Formula; System; Functional; Remark; Result
SiH₂Cl₂ adsorbed on a CoSi₂(111) slab, Si-terminated and precovered with 3.4 EtCp per nm²; surface cell area 1.49 nm²; rev-vdW-DF2; the layer has a lower arrangement that the search missed; "length of the Cl–Si bond in the adsorbed state 2.06 angstrom; length of the Si–H bond in the adsorbed state 1.48 angstrom"
Si2Cl6 adsorbed on Si-terminated C54-TiSi2(111) precovered with 3.7 N(CH3)2 per nm²; 1.36 nm² cell; rev-vdW-DF2; -; "length of the Cl–Si bond in the adsorbed state 2.05 angstrom; length of the Si–Si bond in the adsorbed state 2.34 angstrom"
SiHCl₃ adsorbate on the Co/Si-terminated CoSi(100) slab with a pre-existing Si adlayer of 13.7 atoms nm⁻²; surface cell area 1.17 nm²; rev-vdW-DF2; -; "length of the Cl–Si bond in the adsorbed state 2.05 angstrom; length of the Si–H bond in the adsorbed state 1.48 angstrom"